Computed values

Formula; System; Theory; Remark; Initial-state O 1s core-level binding energy shift relative to the O average in the defect-free film [eV]; Defect-induced initial-state shift in the O 1s binding energy of the same atom [eV]
amorphous InGaZnO₄ generated with a cooling rate of 3 K/ps; "O atom (bonded to 2 In and 1 Ga; 3.35 Å from the defect) at interstitial H (charge +1; as a hydroxyl; nearest metals Ga at 2.3 Å, Zn at 2.4 Å, Zn at 2.5 Å, Ga at 2.6 Å and Zn at 3.2 Å)"; DFT-r2SCAN; "not checked against measurements; a learned potential made the glass; without the cell's charged background, about 0.2 eV higher per unit of positive charge; with the core hole its sign may differ"; 0.22; -0.02